Calculated properties

Compound & Theory & Shortest ruthenium-ruthenium bond from adsorbate to surface [Å] & Shortest adsorbate-to-substrate Cl–Ru bond distance [Å] & Maximum Ru–Cl bond distance in the adsorbate [Å] \\
\hline
adsorbed RuCl₄ on Ru(0001) & rev-vdW-DF2 & 2.44 & 2.40 & 2.41 \\